First-principles data

## CsRbPb$_2$Cl$_6$ in #123
PBE results
ΔE$_f$: -1.57 eV atom⁻¹

## BaSrRuTiO$_6$ in #216
PBE results
ΔE$_f$: -2.46 eV atom⁻¹

## Hf$_3$AlC in #221
AM05+SOC results
calculated energy gap: 0.00 eV

## SrCaGaSbO$_6$ in #82
HSE06@PBE results
calculated energy gap: 3.50 eV

## AlB$_3$N$_4$ in #44, at 3 GPa
GFN1-xTB (tight binding) results
effective mass of electrons: 1.17 m_0

## AgCuIn4 in I422, -3% biaxial strain in the (110) plane
PBEsol results
lattice parameter a: 6.773 angstrom
unit-cell edge length c: 5.184 angstrom
theoretical density: 8.821 g/cm^3
nearest-neighbor distance averaged over all atoms: 2.775 angstrom
minimum distance from Cu to its nearest neighbors: 2.592 angstrom
longest Cu bond length in the first coordination shell: 2.909 angstrom

## Ca$_2$HfZrO$_6$ in #225
revPBE results
calculated energy gap: 3.58 eV

## In$_5$AlP$_6$ in #115
PBE results
lattice parameter a: 4.156 angstrom
unit-cell edge length c: 17.65 angstrom
theoretical density: 4.287 g/cm^3
nearest-neighbor distance averaged over all atoms: 2.534 angstrom
minimum distance from In to its nearest neighbors: 2.568 angstrom
longest In bond length in the first coordination shell: 2.578 angstrom